Computed values

| formula | space group | case | theory | result |
|---|---|---|---|---|
| hexagonal CoLa5Ge3 | P6_3/mcm, #193 | - | DFT (PBE) | total magnetic moment per atom 0.00 μ_B/atom |
| BiKCl4 | - | 2D sheet | RPBE+D3 | ionisation energy 7.30 eV |
| orthorhombic SnTeO4 | Cmmm, #65 | under 10 GPa | SevenNet-0 (machine-learned potential) | mean atomic volume 12.9 A^3/atom |
| orthorhombic PbSnSi2O8 | Imm2, #44 | - | MACE-MPA-0+D3(BJ) (machine-learned potential) | lowest optical-branch frequency at the BZ center (negative for an imaginary mode) -217.7 cm^-1 |